Calculated properties

Within r²SCAN, the (01-12) surface of Ba4Nb2O9 (P-3m1) (ending in half a plane of O over Nb, from the bulk band edges) is found to have an ionization energy of 5.02 eV.
The (101) facet of Ti3Cu4 (No. 139) (Ti termination above Cu and Ti) was studied in r²SCAN, where its work function equals 3.56 eV.